DFT results

crystal & space group & theory & remark & effective mass of electrons [mₑ] \\
\hline
ordered PbS$_{0.25}$Te$_{0.75}$ & Pm & PBEsol & doubtful & 0.20 \\